Task: estimate the r2SCAN+rVV10 result for the (100) surface of Ba2C3 in C2/m.
Answer: E_surf 0.71 J/m²

Task: estimate the r2SCAN+U result for the Ca7Mn8Si17O48(1-10) surface in No. 1.
Answer: E_surf 0.85 J/m²

Task: estimate the r2SCAN+rVV10 result for Na3O(N3) in P4/mbm.
Answer: K0 37 GPa

Q: What does r2SCAN meta-GGA give for the NbWB(041) surface in No. 63?
A: The E_surf is 3.58 J/m².

Q: What does r2SCAN+rVV10 give for Ta3SiTe6 in No. 62?
A: The interlayer sliding barrier is 2.56 meV/Å² and the sliding barrier ΔE_slide (larger value if there are two inequivalent gaps) is 2.56 meV/Å².

Task: estimate the r2SCAN+rVV10 result for Ca4MgTe5 in No. 166.
Answer: hydrogenic donor binding energy 61.0 meV, effective Bohr radius of a hydrogenic donor 9.2 Å and total (electronic + ionic) dielectric constant ε0 for screening of a point charge 12.8

Task: estimate the r2SCAN meta-GGA result for the Ta6Ga2Ge9As(10-1) surface in No. 5.
Answer: work function 4.35 eV

Task: estimate the r2SCAN meta-GGA result for BaTh5P6 in P-3m1.
Answer: density 7.69 g/cm^3, energy above the convex hull of competing phases 6 meV atom⁻¹, cohesive energy Ec 6.02 eV/atom and N(EF) 0.48 per eV per atom

Q: What does r2SCAN+rVV10 give for Li2TiSnO2(AsO4)2 in No. 11?
A: The computed band-gap energy is 3.48 eV.

Task: estimate the RPBE result for the (110) surface of Pd4TlSb12 in Im-3 (slab: large).
Answer: OH adsorption energy using the revised PBE functional of Hammer, Hansen and Nørskov 0.19 eV

Q: What does HSE06+D3 give for SbAsTe2S in P21/c?
A: The computed smallest direct gap is 0.92 eV, the computed Eg (with SOC) is 0.60 eV, the density is 5.84 g/cm^3 and the energy above the convex hull of competing phases is 74 meV atom⁻¹.

Task: estimate the HSE06 hybrid DFT result for Sr2CrWO8 in No. 82.
Answer: computed smallest direct gap 4.20 eV

Task: estimate the HSE06 hybrid DFT result for Pb3Ti2O7 in Pmm2.
Answer: computed smallest direct gap 3.02 eV

Task: estimate the r2SCAN meta-GGA result for Mg3Pd2 in No. 127.
Answer: K0 80 GPa

Task: estimate the r2SCAN+rVV10, with faces that a learned potential relaxed and DFT didn't result for CsCu2NbSe2S2 in No. 81.
Answer: energy of formation of a 5 nm nanocrystal based on surface slabs optimised with an ML potential instead of DFT -0.838 eV/atom

Q: What does HSE06 hybrid DFT give for CaTa2O4 in No. 187?
A: The computed band-gap energy is 2.01 eV.

Task: estimate the HSEsol result for La2SnO in C2/c.
Answer: formation energy -1.93 eV/atom

Task: estimate the HSE06 hybrid DFT result for Fe2(TeO3)3 in No. 176.
Answer: computed smallest direct gap 3.90 eV

Task: estimate the r2SCAN meta-GGA result for NiCr3Ru4(BO3)8 in P-1.
Answer: density 5.07 g/cm^3, energy above the convex hull of competing phases 33 meV atom⁻¹, cohesive energy Ec 6.01 eV/atom and N(EF) 0.20 per eV per atom

Task: estimate the HSE06 hybrid DFT result for Mg3C4H4Cl6 in No. 2.
Answer: computed band-gap energy 3.26 eV

Task: estimate the r2SCAN+rVV10 result for the (0001) surface of PtSbSe2S2 in P3m1.
Answer: E_surf 0.18 J/m²

Task: estimate the r2SCAN meta-GGA result for MgHfAs2 in I41/amd.
Answer: average volume per atom 20.5 Å3/atom

Q: What does r2SCAN meta-GGA give for Fe5Ga2Sb2 in No. 84?
A: The net magnetic moment μ is 1.38 μ_B/atom.

Q: What does r2SCANh give for Tl3Cu7Mg16Al6Se32 in No. 111?
A: The computed Eg (with SOC) is 1.59 eV, the density is 4.30 g/cm^3 and the energy above the convex hull of competing phases is 46 meV atom⁻¹.